Simulation summary

Calculations on RuRh8 intermetallic in I4/mmm with DFT-r2SCAN yield an absorption cross section per unit volume of a small sphere in water from 400 to 700 nm of 6.0 μm²/μm³ and an absorption cross section per unit volume of a small sphere in water from 700 to 1350 nm of 1.4 μm²/μm³. With DFT-r2SCAN, we obtain for VMo14Cr intermetallic in P4/mmm an imaginary part of the dielectric constant due to interband transitions at 3 eV of 24 and an imaginary part of the dielectric constant due to interband transitions at 5 eV of 18.